Relaxed structures from a DFT study of Ta at the coincidence interface of Ru(0001) with two sheets of graphene

They can include metastable forms and reference structures, such as a clean host or a free molecule. Learned potentials proposed many of the starting structures, and made any amorphous part.

A periodic cell (C64Ru90Ta), relaxed in r2SCAN+rVV10 with the first 45 atoms held:
155
Lattice="9.4387 2.3355 0 -6.7419 7.0064 0 -5.3935 1.557 21.6788" pbc="T T T"
C 0.652 2.34 15.32
C -6.762 7.011 15.32
C -4.403 7.597 15.32
C -5.752 7.985 15.275
C -1.706 1.754 15.358
C -3.054 2.145 15.386
C -0.696 2.728 15.373
C 3.01 2.925 15.358
C 1.661 3.314 15.373
C -3.391 3.509 15.397
C 5.372 3.507 15.397
C -4.739 3.899 15.386
C 4.023 3.898 15.386
C -5.076 5.262 15.358
C 3.686 5.261 15.397
C -6.424 5.65 15.373
C -4.065 6.236 15.373
C -8.11 7.398 15.373
C -3.393 8.57 15.373
C -1.033 4.089 15.487
C -2.381 4.481 15.474
C 1.326 4.673 15.488
C 2.339 5.649 15.474
C -2.72 5.847 15.488
C 2.005 7.013 15.487
C -2.046 8.182 15.487
C 0.319 8.764 15.488
C -1.033 9.153 15.474
C -0.021 5.062 15.56
C -0.358 6.428 15.624
C -1.71 6.819 15.56
C 0.657 7.403 15.56
Ru -3.054 1.765 18.671
Ru -7.096 4.091 18.667
Ru -4.411 4.089 18.671
Ru -1.71 4.089 18.667
Ru 1.001 4.087 18.668
Ru 3.694 4.088 18.671
Ru -8.449 6.44 18.668
Ru -5.756 6.429 18.675
Ru -3.065 6.421 18.668
Ru -0.358 6.428 18.653
Ru -7.097 8.766 18.675
Ru -4.402 8.759 18.675
Ru -1.707 8.768 18.667
Ru -0.361 0.194 1.185
Ru -1.709 2.53 1.166
Ru 0.987 2.531 1.167
Ru 3.686 2.531 1.168
Ru 6.382 2.532 1.164
Ru -3.058 4.865 1.165
Ru -0.361 4.866 1.171
Ru 2.337 4.865 1.165
Ru 5.033 4.867 1.165
Ru -4.406 7.2 1.169
Ru -1.708 7.202 1.169
Ru 0.987 7.203 1.166
Ru 3.686 7.202 1.164
Ru 0.985 0.967 3.304
Ru -3.057 3.307 3.302
Ru -0.362 3.303 3.31
Ru 2.334 3.307 3.302
Ru 5.032 3.305 3.298
Ru 7.731 3.305 3.303
Ru -4.408 5.642 3.315
Ru -1.71 5.641 3.303
Ru 0.986 5.64 3.299
Ru 3.685 5.642 3.296
Ru -3.057 7.974 3.299
Ru -0.359 7.977 3.314
Ru 2.335 7.98 3.302
Ru -1.707 2.526 5.436
Ru 0.983 2.521 5.434
Ru 3.681 2.516 5.427
Ru 6.38 2.524 5.428
Ru -3.061 4.862 5.438
Ru -0.364 4.852 5.44
Ru 2.336 4.863 5.424
Ru 5.034 4.859 5.426
Ru -4.41 7.191 5.439
Ru -1.709 7.193 5.438
Ru 0.987 7.197 5.433
Ru 3.685 7.194 5.433
Ru -7.106 7.196 5.467
Ru 2.34 3.298 7.54
Ru 5.028 3.304 7.547
Ru 0.984 5.632 7.548
Ru -1.692 0.959 7.586
Ru -3.062 3.292 7.554
Ru -0.353 3.287 7.569
Ru -4.427 5.641 7.569
Ru -1.7 5.633 7.563
Ru 3.679 5.624 7.553
Ru -5.777 7.94 7.588
Ru -3.06 7.966 7.56
Ru -0.355 7.978 7.577
Ru 2.331 7.994 7.591
Ru 1.017 2.5 9.614
Ru 3.695 2.513 9.602
Ru -1.681 2.57 9.63
Ru -5.747 4.815 9.613
Ru -3.069 4.85 9.578
Ru 2.31 4.852 9.588
Ru 5.042 4.859 9.631
Ru -4.382 7.148 9.65
Ru -1.711 7.198 9.614
Ru 0.962 7.176 9.585
Ru -0.378 9.529 9.6
Ru -0.344 4.869 9.656
Ta -7.169 7.182 10.118
C 3.826 2.799 11.843
C -2.59 3.379 11.836
C 1.113 3.597 11.839
C 3.477 4.177 11.814
C -2.932 4.762 11.799
C 4.492 5.149 11.85
C -3.944 8.849 11.84
C 1.433 2.233 11.866
C -3.604 2.398 11.889
C -1.253 2.985 11.877
C -0.237 3.989 11.851
C 2.129 4.593 11.852
C -4.287 5.154 11.908
C -1.908 5.742 11.882
C -2.233 7.103 11.939
C -3.607 7.484 11.875
C -5.302 4.192 11.963
C -0.552 5.355 11.953
C -4.624 6.524 11.961
C 6.175 3.37 12.104
C -1.569 9.412 12.107
C -0.913 1.632 12.156
C 1.798 5.939 12.18
C 0.455 6.322 12.235
C -5.967 6.909 12.228
C 2.807 6.901 12.234
C -1.232 8.06 12.225
C -6.309 8.265 12.162
C -8.661 7.664 12.291
C -6.968 5.93 12.372
C 0.102 7.668 12.4
C 1.118 8.645 12.442
Ru -4.407 2.531 20.717
Ru -1.708 2.535 20.714
Ru -5.755 4.866 20.716
Ru -3.057 4.867 20.714
Ru -0.36 4.87 20.708
Ru 2.341 4.867 20.711
Ru -9.799 7.205 20.715
Ru -7.104 7.204 20.714
Ru -4.405 7.201 20.714
Ru -1.705 7.202 20.708
Ru 0.987 7.204 20.708
Ru -5.751 9.54 20.716
Ru -3.053 9.541 20.713

A periodic cell (C64Ru90Ta), relaxed in r2SCAN+rVV10 with the first 45 atoms held:
155
Lattice="9.4387 2.3355 0 -6.7419 7.0064 0 -5.3935 1.557 21.6788" pbc="T T T"
C 0.652 2.34 15.32
C -6.762 7.011 15.32
C -4.403 7.597 15.32
C -5.752 7.985 15.275
C -1.706 1.754 15.358
C -3.054 2.145 15.386
C -0.696 2.728 15.373
C 3.01 2.925 15.358
C 1.661 3.314 15.373
C -3.391 3.509 15.397
C 5.372 3.507 15.397
C -4.739 3.899 15.386
C 4.023 3.898 15.386
C -5.076 5.262 15.358
C 3.686 5.261 15.397
C -6.424 5.65 15.373
C -4.065 6.236 15.373
C -8.11 7.398 15.373
C -3.393 8.57 15.373
C -1.033 4.089 15.487
C -2.381 4.481 15.474
C 1.326 4.673 15.488
C 2.339 5.649 15.474
C -2.72 5.847 15.488
C 2.005 7.013 15.487
C -2.046 8.182 15.487
C 0.319 8.764 15.488
C -1.033 9.153 15.474
C -0.021 5.062 15.56
C -0.358 6.428 15.624
C -1.71 6.819 15.56
C 0.657 7.403 15.56
Ru -3.054 1.765 18.671
Ru -7.096 4.091 18.667
Ru -4.411 4.089 18.671
Ru -1.71 4.089 18.667
Ru 1.001 4.087 18.668
Ru 3.694 4.088 18.671
Ru -8.449 6.44 18.668
Ru -5.756 6.429 18.675
Ru -3.065 6.421 18.668
Ru -0.358 6.428 18.653
Ru -7.097 8.766 18.675
Ru -4.402 8.759 18.675
Ru -1.707 8.768 18.667
Ru -0.359 0.201 1.172
Ru -1.709 2.538 1.17
Ru 0.987 2.537 1.17
Ru 3.685 2.539 1.164
Ru 6.382 2.538 1.168
Ru -3.058 4.874 1.162
Ru -0.36 4.875 1.164
Ru 2.338 4.874 1.165
Ru 5.035 4.872 1.162
Ru -4.402 7.209 1.164
Ru -1.708 7.208 1.164
Ru 0.99 7.209 1.17
Ru 3.688 7.206 1.164
Ru 0.995 0.987 3.293
Ru -3.065 3.318 3.288
Ru -0.355 3.318 3.289
Ru 2.336 3.318 3.296
Ru 5.029 3.322 3.289
Ru 7.729 3.316 3.316
Ru -1.71 5.648 3.297
Ru 3.688 5.648 3.3
Ru -4.405 5.654 3.295
Ru 0.991 5.653 3.298
Ru -3.054 7.989 3.297
Ru -0.358 7.981 3.29
Ru 2.338 7.98 3.289
Ru 0.98 2.535 5.432
Ru 3.685 2.543 5.435
Ru 6.364 2.531 5.419
Ru -1.712 2.556 5.418
Ru -3.065 4.87 5.433
Ru -0.359 4.871 5.429
Ru 2.339 4.871 5.435
Ru 5.042 4.866 5.437
Ru -7.089 7.198 5.415
Ru -4.403 7.209 5.429
Ru -1.707 7.205 5.43
Ru 0.991 7.22 5.431
Ru 3.687 7.205 5.433
Ta -1.709 0.974 7.63
Ru -3.068 3.335 7.574
Ru -0.349 3.329 7.567
Ru 2.327 3.308 7.568
Ru 5.005 3.319 7.58
Ru -1.712 5.646 7.579
Ru -4.409 5.66 7.572
Ru 0.989 5.655 7.577
Ru 3.688 5.654 7.573
Ru -5.726 7.992 7.554
Ru -3.05 7.991 7.563
Ru -0.362 7.964 7.58
Ru 2.343 7.951 7.567
Ru 0.952 2.532 9.61
Ru -3.07 4.895 9.628
Ru -0.362 4.892 9.591
Ru 2.333 4.853 9.624
Ru 5.037 4.869 9.596
Ru -4.379 7.226 9.614
Ru -1.698 7.205 9.593
Ru 0.985 7.206 9.595
Ru 3.678 2.535 9.661
Ru -1.718 2.607 9.712
Ru -5.747 4.847 9.657
Ru -7.047 7.158 9.664
Ru -0.375 9.528 9.693
C -4.388 2.5 11.825
C -1.692 1.725 11.877
C 0.675 2.333 11.87
C 3.035 2.888 11.889
C -3.363 3.481 11.941
C 5.393 3.452 11.904
C -5.066 5.22 11.934
C 3.687 5.231 11.935
C -5.401 6.581 11.912
C -6.767 6.965 11.932
C -4.366 7.541 11.896
C -7.082 8.335 11.856
C -4.719 8.92 11.86
C -2.006 3.094 12.008
C -6.095 4.262 12.025
C 2.67 4.272 11.977
C -3.688 4.84 12.001
C -9.449 7.723 11.965
C -2.364 9.477 11.981
C 0.339 3.681 12.222
C -7.775 5.998 12.233
C -3.026 7.155 12.215
C -1.001 4.063 12.294
C 1.341 4.652 12.298
C -2.689 5.801 12.299
C 2.003 6.98 12.303
C -2.024 8.123 12.268
C 0.321 8.716 12.288
C -1.35 5.413 12.488
C 1.008 6.004 12.496
C -0.684 7.751 12.479
C -0.342 6.39 12.599
Ru -4.404 2.537 20.716
Ru -1.708 2.539 20.712
Ru -5.755 4.869 20.712
Ru -3.057 4.87 20.712
Ru -0.358 4.873 20.706
Ru 2.339 4.872 20.717
Ru -9.798 7.208 20.71
Ru -7.103 7.207 20.712
Ru -4.402 7.205 20.714
Ru -1.705 7.205 20.707
Ru 0.988 7.206 20.705
Ru -5.751 9.545 20.711
Ru -3.053 9.542 20.712

A periodic cell (C64Ru90Ta), relaxed in r2SCAN+rVV10 with the first 45 atoms held:
155
Lattice="9.4387 2.3355 0 -6.7419 7.0064 0 -5.3935 1.557 21.6788" pbc="T T T"
C 0.652 2.34 15.32
C -6.762 7.011 15.32
C -4.403 7.597 15.32
C -5.752 7.985 15.275
C -1.706 1.754 15.358
C -3.054 2.145 15.386
C -0.696 2.728 15.373
C 3.01 2.925 15.358
C 1.661 3.314 15.373
C -3.391 3.509 15.397
C 5.372 3.507 15.397
C -4.739 3.899 15.386
C 4.023 3.898 15.386
C -5.076 5.262 15.358
C 3.686 5.261 15.397
C -6.424 5.65 15.373
C -4.065 6.236 15.373
C -8.11 7.398 15.373
C -3.393 8.57 15.373
C -1.033 4.089 15.487
C -2.381 4.481 15.474
C 1.326 4.673 15.488
C 2.339 5.649 15.474
C -2.72 5.847 15.488
C 2.005 7.013 15.487
C -2.046 8.182 15.487
C 0.319 8.764 15.488
C -1.033 9.153 15.474
C -0.021 5.062 15.56
C -0.358 6.428 15.624
C -1.71 6.819 15.56
C 0.657 7.403 15.56
Ru -3.054 1.765 18.671
Ru -7.096 4.091 18.667
Ru -4.411 4.089 18.671
Ru -1.71 4.089 18.667
Ru 1.001 4.087 18.668
Ru 3.694 4.088 18.671
Ru -8.449 6.44 18.668
Ru -5.756 6.429 18.675
Ru -3.065 6.421 18.668
Ru -0.358 6.428 18.653
Ru -7.097 8.766 18.675
Ru -4.402 8.759 18.675
Ru -1.707 8.768 18.667
Ru -0.358 0.202 1.17
Ru -1.707 2.536 1.171
Ru 0.99 2.537 1.171
Ru 3.687 2.538 1.171
Ru 6.381 2.538 1.162
Ru -3.054 4.87 1.162
Ru -0.361 4.875 1.165
Ru 2.341 4.875 1.162
Ru 5.035 4.873 1.16
Ru -4.403 7.208 1.171
Ru -1.703 7.21 1.164
Ru 0.99 7.205 1.164
Ru 3.688 7.208 1.171
Ru 0.991 0.98 3.322
Ru -3.054 3.314 3.3
Ru -0.365 3.317 3.289
Ru 2.345 3.32 3.287
Ru 5.034 3.317 3.3
Ru 7.727 3.319 3.287
Ru -4.402 5.644 3.286
Ru 0.991 5.648 3.296
Ru -1.708 5.653 3.296
Ru 3.69 5.652 3.3
Ru -3.049 7.993 3.289
Ru -0.355 7.988 3.297
Ru 2.343 7.979 3.289
Ru -1.699 2.53 5.439
Ru 3.678 2.535 5.438
Ru 6.383 2.542 5.433
Ru 0.994 2.558 5.417
Ru -3.058 4.87 5.433
Ru -0.362 4.87 5.431
Ru 2.344 4.872 5.433
Ru 5.036 4.872 5.434
Ru -7.119 7.2 5.417
Ru -4.386 7.195 5.417
Ru -1.706 7.213 5.431
Ru 0.996 7.205 5.431
Ru 3.69 7.217 5.438
Ru -1.732 0.989 7.572
Ru -3.035 3.315 7.571
Ru -0.38 3.334 7.566
Ru 2.362 3.334 7.572
Ru 5.028 3.299 7.571
Ru -4.397 5.622 7.572
Ru 0.991 5.643 7.58
Ru -1.711 5.656 7.579
Ru 3.678 5.666 7.571
Ta -5.75 7.986 7.62
Ru -3.026 7.997 7.566
Ru -0.35 7.989 7.58
Ru 2.336 7.956 7.566
Ru -3.059 4.874 9.634
Ru -0.365 4.888 9.594
Ru 2.341 4.865 9.633
Ru 5.037 4.872 9.579
Ru -1.686 7.207 9.594
Ru 0.982 7.192 9.593
Ru -0.351 9.547 9.634
Ru -1.704 2.543 9.662
Ru 3.694 2.534 9.662
Ru 0.97 2.582 9.658
Ru -5.754 4.868 9.663
Ru -7.126 7.165 9.66
Ru -4.351 7.204 9.659
C -4.395 2.533 11.807
C -1.7 1.759 11.887
C 0.665 2.362 11.913
C 3.027 2.922 11.89
C -3.369 3.518 11.911
C 5.384 3.488 11.916
C -5.072 5.254 11.89
C 3.679 5.264 11.917
C -5.407 6.62 11.88
C -6.777 6.999 11.917
C -4.375 7.579 11.915
C -7.091 8.372 11.877
C -4.731 8.955 11.878
C -2.012 3.131 11.984
C -6.103 4.297 11.991
C 2.663 4.306 11.98
C -3.691 4.877 11.975
C -9.459 7.758 11.979
C -2.371 9.513 11.99
C 0.331 3.716 12.229
C -7.781 6.034 12.234
C -3.036 7.191 12.231
C -1.01 4.101 12.279
C 1.334 4.686 12.301
C -2.697 5.837 12.299
C 1.995 7.015 12.287
C -2.031 8.16 12.283
C 0.316 8.753 12.303
C -1.358 5.449 12.485
C 1.001 6.04 12.489
C -0.69 7.787 12.488
C -0.349 6.425 12.603
Ru -4.403 2.536 20.724
Ru -1.707 2.539 20.712
Ru -5.755 4.869 20.712
Ru -3.055 4.87 20.71
Ru -0.359 4.873 20.707
Ru 2.34 4.872 20.71
Ru -9.798 7.208 20.71
Ru -7.102 7.207 20.713
Ru -4.402 7.205 20.713
Ru -1.705 7.206 20.707
Ru 0.989 7.206 20.707
Ru -5.751 9.544 20.712
Ru -3.051 9.541 20.712

A periodic cell (C64Ru90Ta), relaxed in r2SCAN+rVV10 with the first 45 atoms held:
155
Lattice="9.4387 2.3355 0 -6.7419 7.0064 0 -5.3935 1.557 21.6788" pbc="T T T"
C 0.652 2.34 15.32
C -6.762 7.011 15.32
C -4.403 7.597 15.32
C -5.752 7.985 15.275
C -1.706 1.754 15.358
C -3.054 2.145 15.386
C -0.696 2.728 15.373
C 3.01 2.925 15.358
C 1.661 3.314 15.373
C -3.391 3.509 15.397
C 5.372 3.507 15.397
C -4.739 3.899 15.386
C 4.023 3.898 15.386
C -5.076 5.262 15.358
C 3.686 5.261 15.397
C -6.424 5.65 15.373
C -4.065 6.236 15.373
C -8.11 7.398 15.373
C -3.393 8.57 15.373
C -1.033 4.089 15.487
C -2.381 4.481 15.474
C 1.326 4.673 15.488
C 2.339 5.649 15.474
C -2.72 5.847 15.488
C 2.005 7.013 15.487
C -2.046 8.182 15.487
C 0.319 8.764 15.488
C -1.033 9.153 15.474
C -0.021 5.062 15.56
C -0.358 6.428 15.624
C -1.71 6.819 15.56
C 0.657 7.403 15.56
Ru -3.054 1.765 18.671
Ru -7.096 4.091 18.667
Ru -4.411 4.089 18.671
Ru -1.71 4.089 18.667
Ru 1.001 4.087 18.668
Ru 3.694 4.088 18.671
Ru -8.449 6.44 18.668
Ru -5.756 6.429 18.675
Ru -3.065 6.421 18.668
Ru -0.358 6.428 18.653
Ru -7.097 8.766 18.675
Ru -4.402 8.759 18.675
Ru -1.707 8.768 18.667
Ru -0.358 0.2 1.165
Ru -1.709 2.537 1.171
Ru 0.991 2.538 1.164
Ru 3.686 2.537 1.164
Ru 6.382 2.539 1.167
Ru -3.056 4.872 1.169
Ru -0.362 4.873 1.172
Ru 2.336 4.873 1.162
Ru 5.034 4.873 1.164
Ru -4.406 7.21 1.165
Ru -1.706 7.211 1.164
Ru 0.989 7.207 1.169
Ru 3.688 7.206 1.17
Ru 0.987 0.983 3.303
Ru -3.058 3.316 3.318
Ru -0.355 3.32 3.29
Ru 2.341 3.318 3.294
Ru 5.036 3.31 3.29
Ru 7.729 3.308 3.287
Ru -4.411 5.653 3.288
Ru -1.703 5.654 3.29
Ru 0.988 5.652 3.299
Ru 3.681 5.654 3.29
Ru -3.058 7.986 3.298
Ru -0.359 7.99 3.299
Ru 2.34 7.985 3.299
Ru -1.694 2.525 5.418
Ru 0.991 2.543 5.429
Ru 3.689 2.537 5.438
Ru 6.381 2.552 5.438
Ru -3.058 4.894 5.418
Ru -0.371 4.866 5.432
Ru 2.339 4.872 5.432
Ru 5.013 4.863 5.42
Ru -7.107 7.207 5.431
Ru -4.41 7.205 5.431
Ru -1.708 7.211 5.428
Ru 0.989 7.211 5.433
Ru 3.697 7.199 5.438
Ru -1.704 0.951 7.58
Ta -3.053 3.318 7.624
Ru -0.34 3.321 7.569
Ru 2.337 3.313 7.572
Ru 5.024 3.282 7.58
Ru 0.984 5.643 7.576
Ru -4.426 5.671 7.578
Ru -1.687 5.671 7.579
Ru 3.654 5.665 7.579
Ru -5.759 7.992 7.552
Ru -3.059 7.986 7.566
Ru -0.362 8 7.58
Ru 2.351 7.979 7.565
Ru 0.97 2.53 9.617
Ru 4.985 4.846 9.639
Ru -0.376 4.882 9.594
Ru 2.315 4.854 9.625
Ru -7.082 7.173 9.619
Ru -4.396 7.235 9.618
Ru -1.69 7.218 9.595
Ru 0.983 7.193 9.586
Ru -0.34 9.562 9.639
Ru -1.678 2.53 9.719
Ru 3.683 2.533 9.664
Ru -5.748 4.845 9.659
Ru -3.064 4.925 9.671
C -1.697 1.726 11.903
C 0.67 2.333 11.897
C -4.394 2.504 11.876
C 3.03 2.892 11.911
C -3.37 3.485 11.928
C 5.386 3.459 11.927
C -5.072 5.222 11.921
C -5.408 6.586 11.875
C -6.778 6.968 11.902
C -4.373 7.545 11.891
C -7.088 8.342 11.879
C -4.725 8.924 11.874
C -2.01 3.098 11.977
C -6.1 4.265 12.035
C 2.67 4.273 12.019
C -3.696 4.844 12.002
C 3.685 5.233 11.981
C -9.455 7.726 11.973
C -2.369 9.482 11.988
C 0.335 3.685 12.223
C -7.781 6.002 12.228
C -3.033 7.158 12.205
C -1.004 4.07 12.267
C 1.338 4.655 12.313
C -2.695 5.804 12.287
C 1.997 6.985 12.302
C -2.029 8.126 12.259
C 0.317 8.719 12.294
C -1.354 5.417 12.474
C 1.003 6.008 12.498
C -0.689 7.753 12.474
C -0.347 6.393 12.593
Ru -4.404 2.536 20.716
Ru -1.708 2.54 20.712
Ru -5.755 4.87 20.712
Ru -3.056 4.87 20.71
Ru -0.358 4.873 20.705
Ru 2.339 4.872 20.71
Ru -9.799 7.207 20.71
Ru -7.103 7.206 20.712
Ru -4.403 7.205 20.714
Ru -1.705 7.206 20.706
Ru 0.988 7.206 20.713
Ru -5.75 9.545 20.713
Ru -3.052 9.541 20.714

A slab (C64Ru90Ta), relaxed in r2SCAN+rVV10 with the first 45 atoms held:
155
Lattice="9.4387 2.3355 0 -6.7419 7.0064 0 0 0 32.23" pbc="T T F"
C 0.99 0.979 9.718
C 2.339 0.591 9.763
C 3.349 1.564 9.815
C 0.652 2.34 9.763
C 9.419 2.34 9.763
C -0.696 2.728 9.815
C 8.071 2.727 9.815
C 3.01 2.925 9.8
C 1.661 3.314 9.815
C 5.372 3.507 9.839
C 4.023 3.898 9.829
C 7.733 4.089 9.8
C 6.385 4.48 9.829
C 3.686 5.261 9.839
C 6.048 5.844 9.839
C -4.065 6.236 9.815
C 4.7 6.234 9.829
C 4.363 7.597 9.8
C 3.015 7.985 9.815
C 4.696 1.176 9.93
C 7.061 1.758 9.931
C 5.709 2.147 9.916
C -1.033 4.089 9.93
C -2.381 4.481 9.916
C 1.326 4.673 9.931
C 2.339 5.649 9.916
C -2.72 5.847 9.931
C 2.005 7.013 9.93
C -0.021 5.062 10.002
C -1.71 6.819 10.002
C 0.657 7.403 10.002
C -0.358 6.428 10.066
Ru -0.355 1.76 13.117
Ru 2.34 1.753 13.117
Ru 5.035 1.762 13.11
Ru -1.71 4.089 13.11
Ru 1.001 4.087 13.111
Ru 3.694 4.088 13.114
Ru 6.385 4.1 13.114
Ru -5.756 6.429 13.117
Ru -3.065 6.421 13.111
Ru -0.358 6.428 13.096
Ru 2.343 6.426 13.11
Ru 5.028 6.424 13.114
Ru 0.99 8.775 13.111
C -0.23 1.388 6.473
C -1.578 1.777 6.485
C 2.13 1.972 6.475
C 0.781 2.361 6.476
C 4.489 2.556 6.495
C 3.141 2.945 6.486
C -1.915 3.14 6.496
C 6.849 3.14 6.494
C -3.264 3.529 6.497
C 5.501 3.529 6.495
C 0.444 3.723 6.496
C -0.904 4.113 6.507
C 2.804 4.307 6.493
C 1.456 4.696 6.504
C -3.601 4.891 6.497
C 5.164 4.891 6.493
C -4.949 5.28 6.486
C 3.815 5.28 6.494
C -1.241 5.475 6.52
C -2.59 5.864 6.509
C 1.119 6.059 6.516
C -0.23 6.448 6.525
C -5.287 6.643 6.474
C 3.478 6.643 6.492
C -6.635 7.032 6.474
C 2.13 7.032 6.502
C -2.927 7.227 6.499
C -4.275 7.616 6.478
C -0.567 7.811 6.518
C -1.915 8.2 6.507
C 1.793 8.394 6.493
C 0.444 8.784 6.503
Ru -0.357 4.872 15.15
Ru -1.707 2.537 15.159
Ru 0.993 2.536 15.156
Ru 3.691 2.535 15.16
Ru 6.383 2.536 15.158
Ru 9.081 2.534 15.155
Ru -3.055 4.869 15.157
Ru 2.341 4.87 15.157
Ru 5.036 4.87 15.164
Ru -4.404 7.202 15.155
Ru -1.704 7.205 15.151
Ru 0.989 7.205 15.151
Ru 3.686 7.206 15.158
Ru -0.357 1.757 17.288
Ru 2.338 1.756 17.289
Ru 5.036 1.754 17.286
Ru -1.705 4.093 17.287
Ru 0.989 4.093 17.287
Ru 3.686 4.091 17.289
Ru 6.385 4.092 17.289
Ru -5.752 6.427 17.304
Ru -3.054 6.426 17.287
Ru -0.358 6.427 17.284
Ru 2.336 6.428 17.287
Ru 5.036 6.428 17.291
Ru 0.99 8.76 17.288
Ru -1.707 2.537 19.421
Ru 0.989 2.533 19.426
Ru 3.688 2.536 19.421
Ru 6.381 2.533 19.421
Ru 9.08 2.533 19.422
Ru -3.055 4.87 19.427
Ru -0.358 4.869 19.425
Ru 2.336 4.868 19.421
Ru 5.037 4.867 19.421
Ru -4.404 7.204 19.422
Ru -1.705 7.203 19.421
Ru 0.99 7.204 19.427
Ru 3.686 7.204 19.423
Ru 2.333 1.762 21.55
Ru -0.352 1.762 21.552
Ru 5.031 1.754 21.556
Ru -1.71 4.098 21.566
Ru 0.988 4.085 21.566
Ru 3.687 4.097 21.556
Ru 6.389 4.089 21.556
Ru -5.751 6.427 21.573
Ru -3.053 6.42 21.552
Ru -0.351 6.428 21.565
Ru 2.331 6.43 21.552
Ru 5.043 6.43 21.55
Ru 0.989 8.755 21.55
Ru -1.706 2.541 23.686
Ru 0.993 2.523 23.707
Ru 3.688 2.541 23.678
Ru 6.38 2.531 23.678
Ru 9.084 2.536 23.692
Ru -3.064 4.875 23.707
Ru -0.357 4.87 23.697
Ru 2.335 4.867 23.686
Ru 5.042 4.868 23.678
Ru -4.402 7.204 23.692
Ru -1.7 7.203 23.686
Ru 1 7.213 23.707
Ru 3.686 7.207 23.692
Ru 5.029 1.731 25.727
Ru 2.363 1.804 25.75
Ru 1.008 4.075 25.75
Ru 3.669 4.112 25.726
Ru 6.41 4.099 25.726
Ru -0.369 1.802 25.75
Ru -1.728 4.087 25.75
Ta -5.75 6.428 25.84
Ru -3.009 6.415 25.75
Ru 2.305 6.395 25.75
Ru 5.065 6.385 25.75
Ru -0.351 6.451 25.75
Ru 0.938 8.762 25.75

A slab (C64Ru90Ta), relaxed in r2SCAN+rVV10 with the first 45 atoms held:
155
Lattice="9.4387 2.3355 0 -6.7419 7.0064 0 0 0 32.23" pbc="T T F"
C 0.99 0.979 9.718
C 2.339 0.591 9.763
C 3.349 1.564 9.815
C 0.652 2.34 9.763
C 9.419 2.34 9.763
C -0.696 2.728 9.815
C 8.071 2.727 9.815
C 3.01 2.925 9.8
C 1.661 3.314 9.815
C 5.372 3.507 9.839
C 4.023 3.898 9.829
C 7.733 4.089 9.8
C 6.385 4.48 9.829
C 3.686 5.261 9.839
C 6.048 5.844 9.839
C -4.065 6.236 9.815
C 4.7 6.234 9.829
C 4.363 7.597 9.8
C 3.015 7.985 9.815
C 4.696 1.176 9.93
C 7.061 1.758 9.931
C 5.709 2.147 9.916
C -1.033 4.089 9.93
C -2.381 4.481 9.916
C 1.326 4.673 9.931
C 2.339 5.649 9.916
C -2.72 5.847 9.931
C 2.005 7.013 9.93
C -0.021 5.062 10.002
C -1.71 6.819 10.002
C 0.657 7.403 10.002
C -0.358 6.428 10.066
Ru -0.355 1.76 13.117
Ru 2.34 1.753 13.117
Ru 5.035 1.762 13.11
Ru -1.71 4.089 13.11
Ru 1.001 4.087 13.111
Ru 3.694 4.088 13.114
Ru 6.385 4.1 13.114
Ru -5.756 6.429 13.117
Ru -3.065 6.421 13.111
Ru -0.358 6.428 13.096
Ru 2.343 6.426 13.11
Ru 5.028 6.424 13.114
Ru 0.99 8.775 13.111
C -0.386 1.294 6.477
C 1.973 1.877 6.476
C 0.625 2.267 6.477
C 4.333 2.461 6.497
C 2.985 2.85 6.488
C -2.072 3.045 6.495
C 6.693 3.045 6.498
C 5.345 3.434 6.498
C 0.288 3.629 6.497
C -1.06 4.018 6.506
C 7.704 4.018 6.488
C 2.648 4.213 6.497
C 1.299 4.602 6.507
C -3.757 4.797 6.496
C 5.007 4.797 6.495
C 3.659 5.186 6.498
C -1.397 5.38 6.519
C -2.746 5.77 6.506
C 6.019 5.77 6.497
C 0.962 5.964 6.521
C -0.386 6.354 6.527
C -5.443 6.548 6.477
C 3.322 6.548 6.497
C 1.974 6.938 6.509
C -3.083 7.132 6.498
C -4.431 7.521 6.478
C 4.333 7.521 6.488
C -0.723 7.716 6.522
C -2.072 8.105 6.508
C 1.637 8.3 6.5
C 0.288 8.689 6.51
C 2.648 9.273 6.479
Ru -0.357 4.872 15.15
Ru 0.989 7.205 15.149
Ru -1.707 2.537 15.158
Ru 0.993 2.536 15.154
Ru 3.69 2.534 15.157
Ru 6.384 2.536 15.156
Ru 9.079 2.535 15.156
Ru -3.056 4.869 15.159
Ru 2.341 4.87 15.162
Ru 5.035 4.871 15.161
Ru -4.402 7.204 15.158
Ru -1.704 7.204 15.153
Ru 3.686 7.203 15.157
Ru -0.358 1.755 17.287
Ru 2.339 1.758 17.294
Ru 5.037 1.753 17.286
Ru -1.708 4.093 17.286
Ru 0.989 4.093 17.291
Ru 3.686 4.091 17.294
Ru 6.386 4.092 17.288
Ru -5.752 6.429 17.287
Ru -3.054 6.427 17.289
Ru -0.357 6.426 17.29
Ru 2.337 6.427 17.292
Ru 5.033 6.427 17.296
Ru 0.988 8.763 17.285
Ru -1.704 2.533 19.422
Ru 0.991 2.525 19.415
Ru 3.686 2.525 19.416
Ru 6.383 2.536 19.422
Ru 9.078 2.531 19.421
Ru -3.058 4.87 19.426
Ru -0.366 4.874 19.415
Ru 2.338 4.868 19.446
Ru 5.041 4.874 19.416
Ru -4.402 7.206 19.426
Ru -1.706 7.201 19.426
Ru 0.981 7.208 19.415
Ru 3.693 7.208 19.415
Ru 0.97 4.082 21.537
Ru 3.705 4.079 21.537
Ru 2.339 6.449 21.537
Ru -0.355 1.751 21.563
Ru 2.339 1.769 21.564
Ru 5.034 1.756 21.562
Ru -1.706 4.093 21.563
Ru 6.386 4.098 21.563
Ru -5.752 6.426 21.562
Ru -3.055 6.427 21.567
Ru -0.347 6.42 21.564
Ru 5.024 6.421 21.564
Ru 0.984 8.762 21.563
Ru -1.696 2.536 23.703
Ru 0.984 2.511 23.707
Ru 3.69 2.508 23.705
Ru 6.379 2.543 23.702
Ru 9.077 2.526 23.703
Ru -3.063 4.863 23.696
Ru -0.382 4.882 23.706
Ta 2.339 4.87 23.75
Ru 5.061 4.877 23.707
Ru -4.404 7.216 23.696
Ru -1.696 7.202 23.696
Ru 0.973 7.224 23.708
Ru 3.71 7.221 23.706
Ru -0.349 1.74 25.748
Ru 5.037 1.738 25.748
Ru 2.335 1.762 25.749
Ru -1.724 4.101 25.748
Ru 6.395 4.109 25.748
Ru -5.736 6.439 25.748
Ru -3.054 6.429 25.738
Ru -0.352 6.428 25.749
Ru 5.032 6.422 25.749
Ru 0.971 8.765 25.748
Ru 0.957 4.077 25.791
Ru 3.719 4.071 25.791
Ru 2.342 6.465 25.791
